First-principles data

- Ti2RuZn (space group P4/mmm, no. 123): r²SCAN resistivity times mean free path along worst axis 23.2 ×10⁻¹⁶ Ω m²